First-principles data

## rhombohedral Ca3ZrTa3N8 (R-3m), neutral missing calcium atom, 30 atoms per supercell, pure elements as reference
hybrid DFT (HSE06) results
remark: doubtful: it includes the strain energy of another functional's geometry
defect formation energy: 2.14 eV

## hexagonal trilithium arsenide (P6_3/mmc), neutral missing arsenic atom, As-rich environment, 24 atoms per supercell
DFT (PBEsol) results
defect formation energy: 3.48 eV

## Ba4IrCuZn2 (P-6m2), (11-20) surface, 4.4 Å film
DFT (PBEsol) results
E_surf: 0.52 J m⁻²

## lanthanum stannate pyrochlore, silicon incorporated on the tin sublattice, 1/8 substitution
vdW-DF2 results
remark: doubtful: it includes the strain energy of another functional's geometry
ΔE_sub: -1.38 eV

## monoclinic TaW3S4Se4 (Pm)
GAM results
mean density of states in a window of roughly ±0.4 eV centred on EF: 0.287 states/eV per atom

## FeNi4, slab model of the (100) surface, approx. thickness: 7 Å, orientation: {211} (parent cubic basis)
DFT-LDA results
magnetic moment per atom: 1.06 μB per atom

## tetragonal BaRhAl6 (P4/mmm), neutral rhodium on the aluminum site (next to 5 Al), 32 atoms per supercell, pure elements as reference
DFT (PBEsol) results
remark: doubtful
defect formation energy: -0.52 eV

## rhombohedral IrAlF6 (R-3), manganese incorporated on the iridium sublattice, 1/4 substitution
DFT (PBEsol) results
ΔE_sub: -4.53 eV

## orthorhombic Cu4TeSe5 (Pmmn), antimony incorporated on the selenium sublattice (next to 4 Cu), 1/20 substitution
BEEF-vdW results
mean density of states in a window of roughly ±0.4 eV centred on EF: 0.570 states/eV per atom

## monoclinic CaAu6Zn6 (C2/m), neutral missing gold atom (site 1 of 3), 26 atoms per supercell, pure elements as reference
hybrid DFT (HSE06) results
remark: doubtful: it includes the strain energy of another functional's geometry
defect formation energy: 0.98 eV

## tetragonal CoAl3(100) surface (P4_2/mnm), 15.5 Å slab
DFT (r2SCAN) results
work function Φ: 4.35 eV

## rhombohedral Cd5SSeTe3 (R3m)
Stillinger-Weber (force field) results
arithmetic mean of the Voigt and Reuss shear moduli: 24.21 GPa
Hill Young's modulus EH: 62.08 GPa
c11: 81.33 GPa
c12: 31.52 GPa
c13: 28.88 GPa
c33: 86.63 GPa